Computed values

compound  symmetry  case  theory  remark  result
NpIr₂Si₂  No. 129  -  PBEsol  not the ground state  average volume per atom 16.3 Å³ per atom
uranium dibismuthide(100)  No. 129  t_film = 4.4 Å  LDA  not the ground state  magnetization M 0.66 μB per atom
Ti₃InN(010)  No. 12  t_film = 4.1 Å  HSE06  -  N(E) within ~0.2 eV of E_F 0.618 states/eV per atom
titanium disilicide  No. 15  Ta(Ti) center, 1/10 substitution  r2SCAN  -  substitution energy E_sub 0.72 eV